{"compound": "Ni4 Ti3", "space_group": "R-3", "system": "Ta replacing Ni (Ta_Ni) (14-fold site), 1/16 substitution", "method": "HSE06", "density of states within about 0.4 eV of the Fermi level [states/eV per atom]": 0.652}
{"compound": "O8 Si1 Ti3", "space_group": "Cm", "system": "neutral Ti vacancy defect (Vac_Ti) (5-fold site), vs. pure elements, 36 atoms/cell", "method": "r2SCAN", "defect formation energy [eV]": 15.4}
{"compound": "Cu1 Mg5", "space_group": "P-62m", "method": "SevenNet-0 (machine-learned potential)", "volume [Å³/atom]": 20}
{"compound": "Ba2 Ga3 In1", "space_group": "Fmmm", "method": "r2SCAN", "lattice constant a [Å]": 9.069, "lattice constant b [Å]": 10.37, "lattice constant c [Å]": 15.71}
{"compound": "Ga9 Hf2 Mg1", "space_group": "P4/mmm", "system": "Ti replacing Hf (Ti_Hf), 1/8 substitution", "method": "r2SCAN", "density of states within about 0.4 eV of the Fermi level [states/eV per atom]": 0.377}
{"compound": "Cu1 In4 Mn1 Se8", "space_group": "R3m", "system": "neutral In self-interstitial (Inᵢ), vs. pure elements, 28 atoms/cell", "method": "LDA", "remark": "doubtful: it includes the strain energy of another functional's geometry", "defect formation energy [eV]": -0.1}
{"compound": "RuSe₂ (ruthenium diselenide)", "space_group": "Pa-3", "system": "(001) slab, film 9.0 angstroms in thickness", "method": "PET-MAD-S 1.6 (machine-learned potential)", "surface energy [J/m2]": 1.1}
{"compound": "Ir1 Mo3 Ta4", "space_group": "Pmmm", "method": "r2SCAN", "remark": "doubtful: the average over energy may be far from the value at the Fermi level itself, and can even change the other way", "density of states within about 0.4 eV of the Fermi level [states/eV per atom]": 0.519}